First-principles data

We ran HSE06 hybrid DFT on Fe₃VSeS₃ (space group #9) and found that its mean altermagnetic splitting in HSE06 is 0.066 eV.

When Mn₂CrS₃ (space group #15) is calculated with a study of an altermagnet's splitting in HSE06 (with r2SCAN's k-mesh correction) (remark: from a coarse k-mesh), the mean altermagnetic splitting in HSE06 is 0.241 eV.

We ran a test of r2SCAN+U's magnetic order (no splitting calculated) on Ti₂TaO₆ (space group #12) (remark: not an altermagnet) and found that its mean altermagnetic splitting in HSE06 is 0.000 eV.

We ran a test of r2SCAN+U's magnetic order (no splitting calculated) on manganese(III) oxide (Mn₂O₃) (space group #15) and found that its mean altermagnetic splitting in HSE06 is 0.000 eV.

We ran HSE06 hybrid DFT on Li₂CrNbV₂O₈ (space group #15) and found that its mean altermagnetic splitting in HSE06 is 0.038 eV.

We ran HSE06 hybrid DFT on cupric oxide (CuO) (space group #57) and found that its mean altermagnetic splitting in HSE06 is 0.018 eV.

We ran a test of r2SCAN's magnetic order (no splitting calculated) on Ba₂Sm₂MnFe₃O₁₁ (space group #1) and found that its mean altermagnetic splitting in HSE06 is 0.000 eV.

We ran a study of an altermagnet's splitting in HSE06 (with r2SCAN+U's k-mesh correction) on copper(III) oxide (Cu₂O₃) (space group #167) (remark: from a coarse k-mesh) and found that its mean altermagnetic splitting in HSE06 is 0.081 eV.

We ran a study of an altermagnet's splitting in HSE06 (with r2SCAN+U's k-mesh correction) on Cu₃Be₂O₅ (space group #131) (remark: from a coarse k-mesh) and found that its mean altermagnetic splitting in HSE06 is 0.392 eV.

We ran a test of r2SCAN+U's magnetic order (no splitting calculated) on NiMoO₃ (space group #161) (remark: not an altermagnet) and found that its mean altermagnetic splitting in HSE06 is 0.000 eV.

We ran a test of r2SCAN+U's magnetic order (no splitting calculated) on CuVO3 (space group R3c) (remark: not an altermagnet) and found that its mean altermagnetic splitting in HSE06 is 0.000 eV.

We ran HSE06 hybrid DFT on Mn2SiO4 (space group I-42d) and found that its mean altermagnetic splitting in HSE06 is 0.029 eV.

When RbVO2 (space group Ima2) is calculated with a test of r2SCAN+U's magnetic order (no splitting calculated) (remark: not an altermagnet), the mean altermagnetic splitting in HSE06 is 0.000 eV.

We ran a test of r2SCAN+U's magnetic order (no splitting calculated) on DyCrGeO₅ (space group #55) and found that its mean altermagnetic splitting in HSE06 is 0.000 eV.

When lanthanum vanadite (LaVO₃) (space group #62) is calculated with HSE06 hybrid DFT, the mean altermagnetic splitting in HSE06 is 0.010 eV.

We ran a study of an altermagnet's splitting in HSE06 (with r2SCAN+U's k-mesh correction) on β-Fe₂O(PO₄) (remark: from a coarse k-mesh) and found that its mean altermagnetic splitting in HSE06 is 0.296 eV.